Computed values

Q: What does HSE06 give for an As dangling bond (backed by one Al, one Ga and one In) with added NH2 near the interface of Al2O3 on As-terminated In0.5Ga0.5As(001) (depth 1.1 Å in the In0.5Ga0.5As, upper As-terminated (001) face against Al2O3, interface 1) (remark: one site in one model; the site was built around H, so may be tight; a lower structure may be missing; the passivant also bonds to other atoms; not checked against measurements)?
A: The energy released on binding a free NH2 radical (positive if bound), charge 0 throughout is 2.81 eV, the Eb(NH2) relative to the isolated NH2 radical, Eb > 0 if bound, EF = EV of In0.5Ga0.5As is 2.26 eV, the binding energy of NH2 relative to the free radical (positive = bound), Fermi energy at the In0.5Ga0.5As gap centre is 2.52 eV and the Eb (positive = bound) vs. free NH2 radical, EF = E_CBM of In0.5Ga0.5As is 2.78 eV.

Task: estimate the HISS result for a Ge dangling bond (backed by two O and one Ge) with added NH2 near the interface of GeO2 on Ge(001) (model 2) (1.2 Å deep in a-GeO2, measured from interface 1) (remark: one site in one model; the site was built around H, so may be tight; a lower structure may be missing; its depth differs with its charge; not checked against measurements).
Answer: energy released on binding a free NH2 radical (positive if bound), charge 0 throughout 3.69 eV, NH2 removal energy to a free NH2 radical with EF at the germanium valence-band maximum 2.94 eV, energy released on binding a free NH2 radical, Fermi level at the middle of the Ge band gap 3.41 eV and passivation energy relative to a free NH2 radical (positive for binding), EF at the conduction-band edge of Ge 3.42 eV